First-principles data

| Formula | Method | Formation energy [eV/atom] |
|---|---|---|
| GaNaSi2O6 clinopyroxene | r2SCAN | -2.69 |